{"compound": "La4PSe3", "space_group": "I4/mmm", "method": "r²SCAN+rVV10", "reflectance (λ = 450 nm) [%]": 19, "reflectance (λ = 550 nm) [%]": 16, "reflectance (λ = 633 nm) [%]": 9, "reflectance (λ = 650 nm) [%]": 10}
{"compound": "Al4Cu4Ca3", "space_group": "I-43m", "method": "r²SCAN", "unscreened free-carrier plasma energy ħω_p [eV]": 2.96, "lowest-energy plasmon [eV]": 11.67, "LSPR quality factor −ε′/ε″ (λ = 633 nm)": 0.45, "fraction of incident sunlight absorbed by an opaque specimen [%]": 38, "luminous transmittance of a 10 nm thick film [%]": 24, "⟨ε_2^inter⟩ (800–2500 nm)": 40}
{"compound": "AmMn3Ba4O12", "space_group": "R-3m", "method": "r²SCAN+U", "5f-projected electron count per Am site in the occupied bands": 5.9, "centroid of the occupied Am 5f PDOS (E_VBM = 0) [eV]": -1.15, "2p-projected electron count per O site in the occupied bands": 5.0, "centroid of the occupied O 2p PDOS (E_VBM = 0) [eV]": -2.76}
{"compound": "Pt2LaSrGe4", "space_group": "Amm2", "method": "r²SCAN", "Re ε_r at 633 nm wavelength": 1.3, "optical dielectric constant (imaginary part, 633 nm)": 13}
{"compound": "Ir4La4Ge3", "space_group": "C2/c", "method": "r²SCAN", "mean La Bader volume [Å3]": 21.4, "mean Ir Bader volume [Å3]": 24.5, "mean Ge Bader volume [Å3]": 18.6}
{"compound": "RhNa2H2F8", "space_group": "C2/m", "method": "HSE", "computed minimum vertical gap between the valence and conduction bands [eV]": 2.49}
{"compound": "OsBaO3", "space_group": "Pm-3m", "method": "r²SCAN", "optical absorption per unit volume of a small spherical particle in water between 400 and 700 nm [μm²/μm³]": 14, "optical absorption per unit volume of a small spherical particle in water between 700 and 1350 nm [μm²/μm³]": 21}
{"compound": "Ni2YLaSi4", "space_group": "Amm2", "method": "r²SCAN", "single-crystal elastic constant C11 [GPa]": 224, "single-crystal elastic constant C12 [GPa]": 62.7, "single-crystal elastic constant C13 [GPa]": 92.3, "single-crystal elastic constant C22 [GPa]": 188, "single-crystal elastic constant C23 [GPa]": 87.2, "single-crystal elastic constant C33 [GPa]": 205}